First-principles data

ilmenite-type CuVO3 (R-3), wavelength: 1000, thickness: 2500, diameter: 30, bias: 5, gap: HSE06, bands: semilocal / a photodiode's simulation (drift-diffusion, with HSE06's gap and AMSET on r2SCAN+U's bands) / quantum efficiency at 1000 nm 0.00 % / bandwidth-efficiency product 0.00 GHz
Zn2Cu6Ge(310) (Cmcm) / r²SCAN / surface energy 1.19 J/m²
WAg2S4 (I-42m) / PBEsol, with the gap widened to HSE06's / electronic permittivity with the gap widened to HSE06's 5.9 / static permittivity with the gap widened to HSE06's 6.4
arsenopyrite-type RhP2 (P21/c) / HSE06, with r2SCAN's spin-orbit correction / calculated band gap in the photodiode 0.92 eV
Ga2Ag3Na (P6/mmm) / r²SCAN / magnetic moment 0.00 μB per atom
PdNb3 (Pm-3n) / r2SCAN, quasi-harmonic to first order / mean linear thermal expansion at 300 K by r2SCAN 6.5 10⁻⁶/K / mean linear thermal expansion from 300 to 1000 K by r2SCAN 6.8 10⁻⁶/K / mean Grüneisen parameter at 300 K by r2SCAN 1.59 / thermal pressure coefficient at 300 K by r2SCAN 3.75 MPa/K
Pd4LaTe2 (P42/mnm) / r²SCAN / magnetic moment 0.00 μB per atom
PbCd3Ca4(103) (I4/mmm) / r²SCAN / surface energy 0.75 J/m²
Sn2GeO6 (P42/mnm) / r²SCAN / density 6.74 g/cm³ / energy above competing phases 28 meV/atom / cohesive energy 4.87 eV/atom
Y4InSe3 (R-3m) / r²SCAN / volume 25.3 Å³ per atom
Sn2Ga2Ca3GeO12 (I41/acd) / HSE06 / calculated least direct gap 4.52 eV / density 5.10 g/cm³ / energy above competing phases -36 meV/atom
thortveitite-type Sc2Ge2O7(110) (C2/m) / r2SCAN+rVV10 / surface energy 1.13 J/m²